With r²SCAN, we obtain for yttrium oxyorthogermanate (No. 15) a calculated least direct gap of 4.81 eV.
Calculations on Be<sub>7</sub>B (No. 225) with r²SCAN yield a density of 2.00 g/cm³, a cohesive energy of 3.86 eV/atom and a states at Fermi level of 0.222 per eV per atom.
With GGA-PBEsol, we obtain for CsAu<sub>4</sub>P<sub>4</sub> (No. 119) a net magnetic moment of 0.00 μB per atom.
With r²SCAN+rVV10 with independent particles and r²SCAN+rVV10's gap, we obtain for Na<sub>5</sub>CaSnSb (No. 160) an electronic permittivity by independent particles of 11.77 and a spread of the onset of absorption between polarisations of 0.17 eV.
With r²SCAN+rVV10, we obtain for Hg<sub>2</sub>CdBr<sub>6</sub> (No. 21) a density of 5.62 g/cm³ and a cohesive energy of 1.95 eV/atom.
With optB86b-vdW, we obtain for TeI<sub>3</sub>Br (No. 71) a net magnetic moment of 0.00 μB per atom.
Calculations on Ba2ZnN2 (I4/mmm) with HSE yield a complexity factor of the electrons in HSE06 of 2.7, a density-of-states mass of the electrons in HSE06 of 1.23 mₑ, an electron mass in HSE06, in the lightest direction of 0.36 mₑ, an electron mass in HSE06, in the heaviest direction of 1.06 mₑ, a least vertical distance from the electrons' band to the next, near its edge, in HSE06 of 1.34 eV and an assured complexity factor of the electrons in HSE06 of 2.7.
Calculations on Hg2CdCl4 (C2/m) with HSE06+D3 yield a volume of 25.8 Å³ per atom.
Calculations on In<sub>3</sub>NbS<sub>2</sub> (No. 187) with r²SCAN+rVV10 yield a net magnetic moment of 0.00 μB per atom.
Calculations on Hg<sub>4</sub>Te<sub>3</sub>Se (No. 215) (temperature: 300) with scattering in proportion to the density of states in r²SCAN with spin-orbit coupling yield a Seebeck coefficient without doping at 300 K, with scattering in proportion to the density of states of -100 μV/K.
Calculations on Y<sub>3</sub>PbC (No. 221) with r²SCAN yield a resistivity at 300 K of 33.4 μΩ cm.
Calculations on BiSF (No. 129) with r²SCAN+rVV10 with independent particles and r²SCAN+rVV10's gap, at long wavelengths yield a long-wave birefringence by independent particles of 0.714 and a long-wave refractive index by independent particles of 3.32.